Simulation summary

SmCo2Ge2 in No. 139 was studied in r2SCAN, where its incompressibility equals 118 GPa.
Within the study of doping limits (r²SCAN+rVV10, against HSE06's band edges), Li2ZnSiTe4 in I-4 is found to have a VBM-referenced Fermi energy at the hole-doping limit of 0.53 eV, an n-type doping limit below the conduction band minimum of 1.09 eV and a doping limit (lesser of n-type and p-type) of 0.53 eV.
Within r2SCAN, YAlBr6 in C2/c is found to have a net magnetic moment μ of 0.00 μB per atom.
Within r²SCAN+rVV10, the (10-1) Ge5NbOF15 surface in No. 1 (remark: perhaps lowered by a distortion) is found to have a surface energy σ of 0.30 J m-2.
ScFe2Rh4Hg2H in No. 139 was studied in r2SCAN, where its V/N equals 14.6 Å³ per atom.
α-SrSiO3 was studied in r²SCAN+rVV10, where its heat of formation equals -3.31 eV atom⁻¹. As measured, it has a formation enthalpy of -390.4 kcal/mol (298 K).
Y3Zr3CoSn2 in No. 189 was studied in r2SCAN, where its heat of formation equals -0.47 eV atom⁻¹.
Within revTPSS, PtCu in P63/mmc is found to have a heat of formation of -0.13 eV atom⁻¹.
Within LDA, SrZnSi in P63/mmc is found to have a density of 4.48 g/cm3, an energy above the convex hull of competing phases of 10 meV/atom and a DOS at the Fermi level of 0.33 per eV per atom. Experimentally, SrZnSi (Ni2In type, P63/mmc) has a density of 4.13 g/cm³ (direct density measurement).
Zn3BeO4 in No. 121 was studied in r2SCAN, where its r2SCAN electronic dielectric constant equals 3.89.
the (102) TaNb surface in No. 131 was studied in r2SCAN, where its workfunction equals 3.98 eV.
SrPdS2 in No. 141 was studied in r²SCAN+rVV10, where its heat of formation equals -1.39 eV atom⁻¹.